| crystal | space group | case | theory | result |
|---|---|---|---|---|
| B₂VW₂ | P4/mbm | Hf atom occupying a vanadium lattice site (Hf_{V}), 1 in 6 | LDA | average DOS within approximately ±0.4 eV of the Fermi level 0.463 states/eV per atom |
| CdSe₆Sn₅(010) slab | C2/m | 18.8 Å film | PET-OMat-S (machine-learned potential) | surface energy σ 0.25 J m⁻² |
| MgRh₂Sn₂Y | C2/m | - | PBEsol+DMFT | largest paramagnetic-state d-shell local moment at long times 0.049 μB; max. d-shell μ_inst 1.103 μB; quasiparticle mass enhancement 1.060 |
| OSc₂Zr(100) slab | Cmmm | 4.8 Å film | LDA | electron work function 2.97 eV |
| Ga₂InP₃(100) slab | C2/m | 17.9 Å film | PBEsol | ionisation energy 4.58 eV |
| CoFe₂Mn(110) slab | Pmm2 | 7.9 Å film | PBEsol | average DOS within approximately ±0.2 eV of the Fermi level 1.219 states/eV per atom; spin polarization near EF 11.60 %; largest atomic spin magnetic moment 3.386 μB |
| A15 SiV₃ | - | - | optPBE-vdW | average DOS within approximately ±0.4 eV of the Fermi level 1.300 states/eV per atom |
| AsBaPt₃(100) slab | Cmcm | 12.7 Å film | PBEsol | average DOS within approximately ±0.2 eV of the Fermi level 0.398 states/eV per atom |
| MgMoO₄ | C2/c | 2D form, 2 layers | r2SCAN+D3(BJ)-ATM | ionisation energy 8.42 eV |
| AuRhSr₄ | P4/mmm | - | r2SCAN | unit cell dimension a 5.250 angstrom; c lattice constant 7.496 angstrom; density 5.226 g cm⁻³; average nearest-neighbor distance ⟨dNN⟩ 3.192 angstrom; average distance from Sr to its 10 nearest neighbors 3.525 angstrom |
| MoN₄U | P4/mmm | - | PBEsol+SOC | theoretical bandgap 0.00 eV |
| CoLaN₃ | P1̄ | neutral Co vacancy (V_{Co}), 30-atom cell | r2SCAN+rVV10 | theoretical maximum bandgap in the neighbourhood of the Fermi energy 0.220 eV; theoretical occupied-unoccupied gap 0.220 eV |